Formula, System, Theory, Remark, Average bond length of 3-fold coordinated N at the negative polar surface [Å], ⟨q_Bader⟩ of N bound to 3 cations at the P− face [e]
"(0001)-cut slab of B4 (wurtzite, P63mc) GaN with 7 cationic layers and vacuum on both sides", bare, r²SCAN+rVV10, not checked against measurements, 1.87, -1.40